Calculations on substitutional Al on the Nb site at the 1/2⟨111⟩ edge dislocation in Nb in Im-3m (b = 1/2⟨111⟩, line direction ⟨112⟩, slip plane (110), defect spacing of 8.0 Å along the line) with PBEsol yield a distance from Al to its nearest atom (in the bulk) of 2.85 Å and a Löwdin charge of Al (in the bulk) of -0.60 e. With r²SCAN, we obtain for Al on Cd's site at the Cd core of the Frank partial of interstitial type in CdTe in F-43m (Burgers vector 1/3⟨111⟩, line along ⟨110⟩, fault plane (111), lowest core structure found, one defect per 18.5 Å of line) a distance from Al to its nearest atom (in the bulk, charge +1) of 2.66 Å and a Löwdin charge of Al (in the bulk, charge +1) of 0.26 e.